Calculated properties

bulk InP (F-43m) in which 3.7% of the phosphorus sites are occupied by sulfur (impurity density 7.3×10²⁰ cm⁻³) (periodic doping, neutral charge state, lattice vectors held at pristine r2SCAN+rVV10 values, SOC off) was studied in HSE06 on r2SCAN geometries (remark: not checked against measurements), where its free-electron-to-donor ratio n/ND equals 1 and its calculated EC − EV of the undoped host equals 1.401 eV.
An O atom (bonded to 4 In at 2.12 to 2.22 Å) in non-crystalline In-Zn oxide of metal composition In:Zn = 5:1 (pristine structure from quench run 1) was studied in r2SCAN (remark: such values missed their lab check; a learned potential made the glass), where its ¹⁷O quadrupolar coupling constant C_Q equals 0.74 MHz and its quadrupole asymmetry parameter η equals 0.64.
Within r2SCAN+rVV10//rev-vdW-DF2, the reaction Sc(MeCp)2* → Sc(cyclo[C(CH2)CHCHCHCH])(MeCp)* + H* on Al/Sc-terminated Al3Sc(111) (remark: this method puts whole depositions too far uphill) is found to have a ΔrE for separately adsorbed species of 0.02 eV.
the gas-phase ligand exchange TiCpCl3 + Al(CH3)3 → Ti(CH3)CpCl2 + Al(CH3)2Cl was studied in ωB97X-D3(BJ), where its singlet TS entropy with respect to the isolated reactants (step 2 of 2, 298 K, 1 bar) equals -210.5 J/(mol K) and its zero-point part of the activation enthalpy with respect to the separated reactants in step 2 of the 2-step singlet mechanism equals 7.4 kJ mol⁻¹.
(110) cleavage of PbTe (Fm-3m) (interlayer spacing 2.31 Å at the cut, mixed Pb/Te termination on both faces) was studied in r2SCAN, where its traction at a rigid opening displacement of 0.15 Å equals 2.61 GPa, its traction at a rigid opening displacement of 0.3 Å equals 4.24 GPa, its traction at a rigid opening displacement of 0.45 Å equals 5.12 GPa, its traction at a rigid opening displacement of 0.6 Å equals 5.46 GPa, its traction at a rigid opening displacement of 0.66 Å equals 5.49 GPa and its traction at a rigid opening displacement of 0.8 Å equals 5.37 GPa.
the gas-phase DEA reaction InH2Br + e⁻ → InHBr⁻ + H was studied in PBE0-D3(BJ)//ωB97X-D3(BJ) (remark: not checked against measurements), where its thermochemical threshold at 0 K equals 0.60 eV.
Within HSE06, Sb-doped wurtzite GaN with Sb on 25% of cation sites (fully relaxed Ga36Sb12N48 supercell, one special quasi-random structure) (remark: this method missed its lab check) is found to have a calculated E_gap (counting any defect levels) of 1.24 eV.
A C atom (in a molecule with no bond to the surface; bonded to 2 H and 2 C) of intact adsorbed (3-aminopropyl)triethoxysilane on a-SiO2 (4.1 OH/nm²) (0.69 nm⁻² coverage) was studied in HSE06 ΔSCF on r2SCAN+rVV10 geometries (remark: not checked against measurements; one small patch, and a learned potential made the glass; the surface is metastable, as it has a lower form), where its core-level C 1s binding-energy shift (relative to C bonded to 2 H and 2 C in gaseous APTES) equals 0.46 eV.
A Zn atom (neighbours O at 1.94, 1.94, 1.98 and 2.07 Å; nearest metal Ga at 2.97 Å; 2.38 Å from the defect) at interstitial H (charge +1; as a hydroxyl; nearest metals Zn at 2.4 Å, Zn at 2.5 Å, In at 2.6 Å, Zn at 2.7 Å and Zn at 3.0 Å) in In-Ga-Zn oxide (amorphous, 1:3:2 metal atomic ratio) was studied in r2SCAN ΔSCF (remark: not checked against measurements; a learned potential made the glass; without the cell's charged background, about 0.2 eV higher per unit of positive charge), where its Zn 2p binding energy relative to the average for zinc in the defect-free film equals 0.02 eV.
Within r2SCAN, a Ga atom (bonded to 4 O; 3.77 Å from the defect) at an O vacancy holding one H (charge -1; as H on metal; the missing O was bonded to 3 In and 1 Zn; nearest metals Zn at 1.6 Å, In at 1.9 Å, In at 2.4 Å, In at 2.4 Å and Ga at 3.5 Å) in amorphous InGaZnO4 (remark: not checked against measurements; a learned potential made the glass; metals trap two of the electrons, and in HSE06 such forms are almost never as stable as charge +1; without the cell's charged background, about 0.2 eV higher per unit of positive charge; with the core hole its sign may differ) is found to have a ΔEB(Ga 1s, initial state) with respect to the pristine-film Ga average of 0.17 eV and a defect-induced initial-state shift in the Ga 1s binding energy of the same atom of -0.21 eV.
Within r2SCAN, B in an interstitial site at the commensurate RuAl(110)/TiN(111) interface with Ti termination on the TiN side (most stable interstitial site, 1.64 nm² per solute atom, 13:21 coincidence of surface unit cells, 11.3° in-plane rotation, strain in TiN of 1.7% and -1.2%) (remark: not checked against measurements; an idealized interface, with no sites tried inside the TiN) is found to have a ΔE_seg (bulk interstitial reference in RuAl, negative = segregation favored) of -1.05 eV.
Within LAK with a full core hole on r2SCAN geometries, an O atom (neighbours Ga at 1.88 Å (which has 4 O), Ga at 1.91 Å (4 O), In at 2.19 Å (5 O), In at 2.55 Å (6 O); 2.25 Å from the defect) at an O vacancy (charge +2; the missing O was bonded to 4 In and 1 Ga; nearest metals Ga at 2.2 Å, In at 2.2 Å, In at 2.4 Å, In at 2.5 Å and In at 2.6 Å) in non-crystalline In-Ga oxide of metal composition In:Ga = 3:1 (1 eV broadening, energies calibrated against the measured ZnO peak) (remark: such values missed their lab check; a learned potential made the glass; includes a lasting rearrangement of the glass) is found to have an O K-edge absorption onset at a cross section of 0.25 Mb of 532.39 eV, an intensity-weighted mean energy of the O K-edge absorption (528–548 eV) of 538.48 eV, an O K-edge NEXAFS peak position (1st of 3) of 534.1 eV, an energy of the 2nd of 3 maxima in the oxygen K-edge X-ray absorption spectrum of 538.8 eV and an O K-edge absorption peak energy (3rd of 3 peaks) of 540.2 eV.
Within r2SCAN, Bi at the coincidence interface between Cu(111) and bcc Ta(110) (most stable site, one solute atom per 0.78 nm², matched at 14:10 surface cells, rotated by 10.2°, Ta strained by 3.1% and -2.7%) (remark: an idealized interface, with no sites tried inside the Ta) is found to have a shortest Bi–Cu interatomic distance involving the solute of 2.62 Å, a shortest Bi–Ta interatomic distance involving the solute of 2.82 Å, a Q_Bader(Bi solute) of -0.19 e and a Voronoi cell volume of the Bi solute of 15.2 Å^3.
Within r2SCAN+rVV10, the etch step (*N)2(*NH)Si(NH2) + H2O(g) → (*N)2Si(NH2)(OH)···*NH2 (H2O adding across the Si-N back bond (to *NH)) on β-Si3N4(0001) with 6.0 NH2 and 6.0 NH per nm² (1.50 nm² cell) is found to have a r(Si-O) at the TS, bond formed of 2.03 Å, a r(N-H) at the TS, bond formed of 1.20 Å, a r(O-H) at the TS, bond broken of 1.24 Å and a lower bound on the imaginary-mode wavenumber of the transition state of 852 1/cm.
dissociative electron attachment to gas-phase SbOBr yielding Br⁻ and SbO was studied in CCSD(T)//ωB97X-D3(BJ) (remark: not checked against measurements), where its thermochemical threshold at 0 K equals -0.45 eV.
the aqueous conversion of [CeF(H2O)7]²⁺ (distorted dodecahedral, doublet) to [CeF(H2O)8]²⁺ (tricapped trigonal prismatic, doublet) (reaction balanced with liquid water) was studied in r2SCAN-D4/SMD//B3LYP-D4 with no outer waters (remark: not checked against measurements; Ce's f orbital was held fixed, which can move it by several kJ/mol), where its standard ΔG at 25 °C equals 3.9 kJ mol⁻¹.
Within harmonic transition-state theory on r2SCAN+rVV10//rev-vdW-DF2, the splitting of surface-bound SiI2 into surface-bound SiI and one iodine adatom on the nickel/silicon-terminated (010) face of NiSi (b the shortest axis, c the longest) (remark: the same calculation in rev-vdW-DF2 missed its lab check on barriers) is found to have a log10 of the rate constant of the forward reaction in s⁻¹ at 200 °C of 9.8, a log10 of the rate constant of the forward reaction in s⁻¹ at 300 °C of 10.3, a log10 of the rate constant of the forward reaction in s⁻¹ at 400 °C of 10.7, a log10 of the reverse rate constant in s⁻¹ at 300 °C, per site at unit coverages of 7.8 and a reactive sticking coefficient at 300 °C (log10) of 0.0.
gaseous ReI2 (name: rhenium diiodide) was studied in CCSD(T)//ωB97X-D3(BJ) (remark: not checked against measurements; probably a little low, as the bonds to iodine come out too short), where its vertical electron affinity EA_v equals 2.33 eV and its first VDE of the corresponding monoanion equals 2.34 eV.
Within B2GP-PLYP-D3(BJ)//ωB97X-D3(BJ), the gas-phase dissociative electron attachment e⁻ + Zr(CF3)(OMe)3 → Zr(OMe)3 + CF3⁻ (remark: not checked against measurements) is found to have a thermochemical threshold at 0 K of 1.59 eV.
gaseous NbCl4⁻ (triplet, anion of: niobium tetrachloride) was studied in ωB97X-D3(BJ), where its zero-point energy correction equals 0.112 eV, its lowest harmonic vibrational frequency equals 61 1/cm and its max. harmonic vib. freq. equals 364 1/cm.
Within CCSD(T)//ωB97X-D3(BJ), the process e⁻ + Ge(OH)2 → Ge(OH) + OH⁻ (dissociative attachment, gas phase) (remark: not checked against measurements) is found to have a thermochemical threshold at 0 K of 2.79 eV.
cleavage of the SbF–H bond in gas-phase SbHF was studied in ωB97M-V//ωB97X-D3(BJ) (remark: not checked against measurements), where its ΔE_diss(0 K) equals 2.56 eV.
TiO2 in the rutile structure with La on 4 of the Ti sites and vacancies on 2 of the O sites in 8 formula units (lowest arrangement found, stress-free, space group Cc, the ideal rutile cell's axes a ≤ b, single domain at 0 K and fixed strain) was studied in LDA (remark: the same calculation in r2SCAN+rVV10 missed its lab check; the rutile cell is probably only metastable; the rutile cell is partly reconstructed; undoped rutile TiO2 comes out much too soft), where its orientationally averaged static dielectric constant equals 21.8, its εa(0) equals 21.0, its b-axis static k value equals 21.0 and its total (ionic + electronic) dielectric constant in the c direction equals 23.6.
gaseous MoOBr3⁻ (triplet, anion of: tribromooxomolybdenum) was studied in ωB97X-D3(BJ), where its zero-point energy correction equals 0.148 eV, its lowest harmonic vibrational frequency equals 48 1/cm and its max. harmonic vib. freq. equals 1042 1/cm.
Within r2SCAN, hexagonal SiC (4H, P6₃mc) with 1.0×10²¹ P atoms/cm³ occupying 2.08% of the C positions (neutral dopants periodically arranged on hexagonal sites (4 Si neighbors, symmetry 3m), undoped lattice constants from r2SCAN, SOC omitted) (remark: the same calculation in HSE06 missed its lab check; another form is close in energy, and other methods may prefer it) is found to have an optical mass m_opt of the unperturbed host bands filled to the same electron concentration of 0.430 m0 and an unscreened plasma energy of the undoped host in the rigid-band approximation at the same electron concentration of 1.80 eV.
a Wulff-shaped particle of tetragonal (P42/nmc) ZrO2 (bare, from bulk and surface energies alone) was studied in one-shot HSE06 on r2SCAN+rVV10 orbitals and geometries (remark: the same calculation in r2SCAN+rVV10 missed its lab check; rough under about 2 nm), where its equivalent sphere diameter below which it is more stable than the monoclinic (P21/c) phase (at that phase's density) equals 0.56 nm.
Within ωB97M-V//ωB97X-D3(BJ), H-atom loss on electron ionization of gaseous PHBr2 (products: PBr2⁺ + H + 2 e⁻) (remark: not checked against measurements) is found to have a thermochemical threshold at 0 K of 11.43 eV.
Within PW6B95-D3(BJ)//ωB97X-D3(BJ), the gas-phase reaction Hf(CH3O)3Cp + SiH3OH → Hf(OSiH3)(CH3O)3 + CpH (second reactant: a molecular model of a lone silanol, in its smallest model; surface modeled: silica) (remark: not checked against measurements) is found to have an enthalpic barrier at 298 K from infinitely separated reactants along the singlet reaction path of 48.5 kJ mol⁻¹.
Within transition-state theory on r2SCAN+rVV10, one HF molecule in organosilicate glass (SiCOH) with CH2 as a quarter of its bridges (modelled as Si32C16O48H32) (at one cell's bottleneck, centred 2.26 Å from the nearest atom of the undisturbed glass, closest contact H to H 1.99 Å) (remark: not checked against measurements; the glass is a bond-switching model; uncertain by an order of magnitude or more; a real film may be far more permeable) is found to have a decimal logarithm of the permeability P (mol m⁻¹ s⁻¹ Pa⁻¹) of that simulation cell in the dilute-gas limit at 200 °C of -11.1 and a decimal logarithm of the permeability P (mol m⁻¹ s⁻¹ Pa⁻¹) of that simulation cell in the dilute-gas limit at 400 °C of -11.8.
Within rev-vdW-DF2, NO adsorbed on Mo(111) (1.2 nm² of surface per periodic cell) (remark: the surface itself rearranges; at best metastable in rev-vdW-DF2) is found to have a work function of the adsorbate-covered surface at 11.6 per nm² of 6.13 eV, a mean Bader partial charge summed over each adsorbate, at 11.6 adsorbates per square nanometer of -1.01 e, a work function of the adsorbate-covered surface at 15.0 per nm² of 6.06 eV and a mean Bader partial charge summed over each adsorbate, at 15.0 adsorbates per square nanometer of -0.97 e.
Within transition-state theory on r2SCAN+rVV10, the reaction HfCp(NMe2)3 → C11H22HfN3* + H* (by C-H scission; HfCp(NMe2)3 = (cyclopentadienyl)tris(dimethylamido)hafnium) at a full inhibitor layer of 1-hexyne (bound by BuCCH → C6H9* + ½ H2; 6.3 per nm²), less one molecule per cell, on clean Ru(0001) (1.57 nm² periodic slab, gas held at 10 Pa) (remark: not checked against measurements; from a constrained structure, not a true saddle; with estimated vibrations) is found to have an activation energy for reaction out of the adsorbed state from the Arrhenius equation at 250 °C of 4.67 eV, a log10 of the forward prefactor in s⁻¹ at 250 °C, with the adsorbed state as the initial state of 8.4, a log10 of the rate constant from the adsorbed state in s⁻¹ at 250 °C of -36.6 and a log10 of the reactive sticking coefficient at 250 °C of -51.1.
the reaction Rh(acac)(cod)* → Rh(CH3C(O)CHC(CH2)O)(cod)* + H* on Rh(111) precovered with 10.2 H per nm² (1.57 nm² cell, acac: acetylacetonate, cod: 1,5-cyclooctadiene) was studied in harmonic transition-state theory on rev-vdW-DF2 (remark: this method missed its lab check on clean surfaces' barriers; may be too fast, as any rise to the separated fragments isn't counted), where its log10 of the rate constant of the forward reaction in s⁻¹ at 200 °C equals 8.1, its log10 of the rate constant of the forward reaction in s⁻¹ at 300 °C equals 9.0 and its log10 of the rate constant of the forward reaction in s⁻¹ at 400 °C equals 9.6.